rMS-RPBEl run on MoRu₂Ni (P4/mmm) finished: atomic volume = 13.2 Å^3/atom
r2SCAN run on Ti₂FePt₉ (P4/mmm) (remark: not the ground state) finished: atomic volume = 14.9 Å^3/atom
PET-OMat-S+D3(BJ) (machine-learned potential) run on TaAs₂ (C2/m), +2% (001) biaxial strain finished: atomic volume = 18.1 Å^3/atom
SG4 run on BaLaPd₂P₂ (P3̄m1), -3.6% (0001) biaxial strain finished: atomic volume = 20.9 Å^3/atom